Computed values

Calculations on AuY2Ge2 (space group P4/mbm) with DFT (r2SCAN) yield a formation energy of -0.88 eV/atom. Calculations on AgBaGe (space group Imm2) with DFT (r2SCAN) yield a formation energy of -0.48 eV/atom. Calculations on U3AlRb2O12 (space group R-3m) with DFT (r2SCAN) yield a formation energy of -2.96 eV/atom. With DFT (r2SCAN), we obtain for OsCd2NaO6 (space group P2_1/c) a formation energy of -1.27 eV/atom. Calculations on Au2RhMn (space group P4/mmm) with DFT (r2SCAN) yield a formation energy of -0.22 eV/atom. With r2SCAN+U, we obtain for Sr3Mn2CmO8 (space group Amm2) a formation energy of -2.86 eV/atom. With DFT (r2SCAN), we obtain for CoAgS2 (space group R-3m) a formation energy of -0.40 eV/atom. With DFT (r2SCAN), we obtain for Ir2Y2Si2C (space group C2/m) a formation energy of -0.91 eV/atom. Calculations on HgAgCsSe2 (space group Cmme) with r2SCAN+rVV10 yield a formation energy of -0.63 eV/atom. Calculations on BaPdGe2 (space group Cmcm) with DFT (r2SCAN) yield a formation energy of -0.65 eV/atom. Calculations on AlSrLiF6 (space group P2_1/c) with DFT (r2SCAN) yield a formation energy of -3.86 eV/atom. Calculations on PuPr2N4 (space group Pbam) with DFT (r2SCAN) yield a formation energy of -1.39 eV/atom. Calculations on NiIr3 (space group P-6m2) with DFT (r2SCAN) yield a formation energy of 0.07 eV/atom. With r2SCAN+rVV10, we obtain for TiLiCsSe3 (space group Cmcm) a formation energy of -1.43 eV/atom. Calculations on PuK5O5 (space group C2/c) with r2SCAN+U yield a formation energy of -2.05 eV/atom. With DFT (r2SCAN), we obtain for Al12GaY4 (space group Im-3m) a formation energy of -0.38 eV/atom. With r2SCAN+rVV10, we obtain for CsV2S3 (space group Cmcm) a formation energy of -1.24 eV/atom. Calculations on MgRhCuGa (space group Pmmm) with DFT (r2SCAN) yield a formation energy of -0.40 eV/atom. Calculations on VNaCsCl6 (space group C2) with r2SCAN+U+rVV10 yield a formation energy of -1.65 eV/atom. With DFT (r2SCAN), we obtain for La2RuRhB2N2 (space group P-4m2) a formation energy of -1.13 eV/atom. Measurements on Mg2Sr (Laves phase, P63/mmc) find a formation enthalpy of -21.3 kJ/mol. Calculations on Mg2Sr (space group Fd-3m) with DFT (r2SCAN) yield a formation energy of -0.11 eV/atom. Calculations on BaCa4Ag5 (space group P4/mmm) with DFT (r2SCAN) yield a formation energy of -0.26 eV/atom. Calculations on Gd4O4Se3 (space group Amm2) with DFT (r2SCAN) yield a formation energy of -3.04 eV/atom. Calculations on KGdSiSe4 (space group P21) with r2SCAN+rVV10 yield a formation energy of -1.42 eV/atom.